[r²SCAN+U] Zn15Ni13Al2O30(OH)2 (Cm): modulus of elasticity in shear = 65 GPa, Young's modulus = 175 GPa